DFT results

Within GGA-PBEsol, CdZn4S2Te3 (Cm) is found to have a conduction-band effective mass of 0.10 mₑ.
Within MACE-MPA-0 (machine-learned potential), Li2IrSi3 (P63/mmc) (remark: without LO-TO splitting) is found to have a highest phonon wavenumber at q = 0 (without LO–TO splitting) of 381 cm⁻¹.
Sr2ScBiO6(010) (P2_1/c) (5.8 Å thick film) was studied in r²SCAN, where its theoretical Eg (direct) equals 1.889 eV.
A (100)-oriented slab of Mg6AuGa (film thickness ca. 7 Å, Miller indices {110} referred to the underlying tetragonal lattice) was studied in r²SCAN, where its density of states within about 0.2 eV of the Fermi energy equals 0.329 states/eV per atom.
Within HSE, a (010) film of SrRuSi2 (about 8 Å thick (on the ordered crystal's own axes), with Os for the outermost Ru) is found to have an electron work function of 3.67 eV.
The (101) surface of Co5InAl4 (P4/mmm) (11.1 Å film) was studied in HISS (remark: doubtful), where its electron work function equals 4.07 eV.
Cu-site Ag (site 1 of 2) in ordered CuGa0.75Al0.25O2 (P2/m) (1 of 8 replaced) was studied in HSE, where its theoretical widest gap in the density of states around EF equals 2.548 eV and its theoretical highest occupied to lowest unoccupied eigenvalue gap equals 2.548 eV.
Within PBEsol+DMFT, P-site S (9-fold site) in MgCo6P4 (P-6m2) (1 of 12 replaced) is found to have a largest local d moment surviving at long times in the paramagnet of 0.168 μ_B and an instantaneous d-shell moment (maximum over sites) of 1.374 μ_B.